Calculations on Pd1 Pt2 Sn3 Y3 (space group P-62m) with DFT-r2SCAN yield an electrons per atom (filled shells, Y 4d) of 2.1, a band centre from the Fermi level (filled shells, Y 4d) of -2.73 eV, an electrons per atom (filled shells, Pd 4d) of 9.2, a band centre from the Fermi level (filled shells, Pd 4d) of -3.89 eV, an electrons per atom (filled shells, Pt 5d) of 9.0 and a band centre from the Fermi level (filled shells, Pt 5d) of -3.56 eV.
With DFT-r2SCAN, we obtain for TiNb2In (space group P4/mmm) an electrons per atom (filled shells, Ti 3d) of 2.8, a band centre from the Fermi level (filled shells, Ti 3d) of -1.32 eV, an electrons per atom (filled shells, Nb 4d) of 4.3, a band centre from the Fermi level (filled shells, Nb 4d) of -1.73 eV, an electrons per atom (filled shells, In 5s) of 1.0 and a band centre from the Fermi level (filled shells, In 5s) of -6.53 eV.
Calculations on Ba2 F8 Sn1 (space group C2/m) with DFT-r2SCAN yield an electrons per atom (filled shells, Ba 5p) of 5.9, a band centre from the valence band top (filled shells, Ba 5p) of -8.65 eV, an electrons per atom (filled shells, Sn 5s) of 0.5, a band centre from the valence band top (filled shells, Sn 5s) of -6.01 eV, an electrons per atom (filled shells, Sn 5p) of 0.7 and a band centre from the valence band top (filled shells, Sn 5p) of -3.80 eV.
Calculations on Ca2 Mn1 Pt3 (space group R-3m) with DFT-r2SCAN yield an electrons per atom (filled shells, Mn 3d) of 5.5, a band centre from the Fermi level (filled shells, Mn 3d) of -3.11 eV, an electrons per atom (filled shells, Pt 5d) of 9.2 and a band centre from the Fermi level (filled shells, Pt 5d) of -3.31 eV.
Calculations on Na2ZnSiO4 (space group Pc) with DFT-r2SCAN yield an electrons per atom (filled shells, Zn 3d) of 9.9, a band centre from the valence band top (filled shells, Zn 3d) of -3.86 eV, an electrons per atom (filled shells, Si 3p) of 0.9, a band centre from the valence band top (filled shells, Si 3p) of -3.68 eV, an electrons per atom (filled shells, O 2p) of 5.3 and a band centre from the valence band top (filled shells, O 2p) of -2.20 eV.
Calculations on O6 Ta2 V1 (space group P-31m) with r2SCAN+U yield an electrons per atom (filled shells, Ta 5d) of 2.3, a band centre from the valence band top (filled shells, Ta 5d) of -6.29 eV, an electrons per atom (filled shells, V 3d) of 3.4, a band centre from the valence band top (filled shells, V 3d) of -0.60 eV, an electrons per atom (filled shells, O 2p) of 4.9 and a band centre from the valence band top (filled shells, O 2p) of -4.93 eV.
With DFT-r2SCAN, we obtain for Ni1 Pt2 Si1 (space group Fmmm) an electrons per atom (filled shells, Pt 5d) of 9.0, a band centre from the Fermi level (filled shells, Pt 5d) of -4.08 eV, an electrons per atom (filled shells, Ni 3d) of 8.9, a band centre from the Fermi level (filled shells, Ni 3d) of -1.89 eV, an electrons per atom (filled shells, Si 3p) of 2.8 and a band centre from the Fermi level (filled shells, Si 3p) of -5.59 eV.
With DFT-r2SCAN, we obtain for B2 Mg1 Ru5 Zr2 (space group P4/mbm) an electrons per atom (filled shells, Zr 4d) of 2.9, a band centre from the Fermi level (filled shells, Zr 4d) of -2.47 eV, an electrons per atom (filled shells, Ru 4d) of 7.4, a band centre from the Fermi level (filled shells, Ru 4d) of -2.32 eV, an electrons per atom (filled shells, B 2p) of 2.4 and a band centre from the Fermi level (filled shells, B 2p) of -3.87 eV.
Calculations on As2 P2 Ti1 Zr3 (space group P3m1) with DFT-r2SCAN yield an electrons per atom (filled shells, As 4p) of 3.8, a band centre from the Fermi level (filled shells, As 4p) of -3.27 eV, an electrons per atom (filled shells, P 3p) of 3.8 and a band centre from the Fermi level (filled shells, P 3p) of -4.16 eV.
With DFT-r2SCAN, we obtain for As1 Si1 Ta1 (space group P4/nmm) an electrons per atom (filled shells, Ta 5d) of 4.2, a band centre from the Fermi level (filled shells, Ta 5d) of -3.31 eV, an electrons per atom (filled shells, Si 3p) of 2.8, a band centre from the Fermi level (filled shells, Si 3p) of -4.81 eV, an electrons per atom (filled shells, As 4s) of 1.6 and a band centre from the Fermi level (filled shells, As 4s) of -11.63 eV.
Calculations on Rh4 Sn3 Te1 (space group Pm) with DFT-r2SCAN yield an electrons per atom (filled shells, Rh 4d) of 8.5, a band centre from the Fermi level (filled shells, Rh 4d) of -2.49 eV, an electrons per atom (filled shells, Sn 5s) of 1.4, a band centre from the Fermi level (filled shells, Sn 5s) of -7.71 eV, an electrons per atom (filled shells, Sn 5p) of 2.5 and a band centre from the Fermi level (filled shells, Sn 5p) of -3.35 eV.
Calculations on Cs1 O18 P6 V1 Zn1 (space group P1) with r2SCAN+U yield an electrons per atom (filled shells, P 3p) of 1.0, a band centre from the valence band top (filled shells, P 3p) of -6.66 eV, an electrons per atom (filled shells, O 2p) of 4.8 and a band centre from the valence band top (filled shells, O 2p) of -4.33 eV.
Calculations on Ag2 Np1 S6 Sc2 (space group C2/m) with DFT-r2SCAN yield an electrons per atom (filled shells, S 3p) of 4.7 and a band centre from the valence band top (filled shells, S 3p) of -2.51 eV.
With r2SCAN+rVV10, we obtain for Cs3 Pm1 S6 Tm2 (space group C2/m) an electrons per atom (filled shells, Cs 5p) of 5.9, a band centre from the valence band top (filled shells, Cs 5p) of -8.02 eV, an electrons per atom (filled shells, Pm 5d) of 1.8, an electrons per atom (filled shells, Tm 5d) of 1.8, an electrons per atom (filled shells, S 3p) of 4.9 and a band centre from the valence band top (filled shells, S 3p) of -1.39 eV.
With DFT-r2SCAN, we obtain for Al2 Fe1 Ir3 (space group P4/mmm) an electrons per atom (filled shells, Fe 3d) of 6.4, a band centre from the Fermi level (filled shells, Fe 3d) of -4.18 eV, an electrons per atom (filled shells, Ir 5d) of 8.2, a band centre from the Fermi level (filled shells, Ir 5d) of -3.82 eV, an electrons per atom (filled shells, Al 3p) of 2.2 and a band centre from the Fermi level (filled shells, Al 3p) of -5.37 eV.
Calculations on calcium bromide chloride (CaBrCl) (space group P3m1) with r2SCAN+rVV10 yield an electrons per atom (filled shells, Br 4p) of 5.7, a band centre from the valence band top (filled shells, Br 4p) of -0.88 eV, an electrons per atom (filled shells, Cl 3p) of 5.8 and a band centre from the valence band top (filled shells, Cl 3p) of -1.75 eV.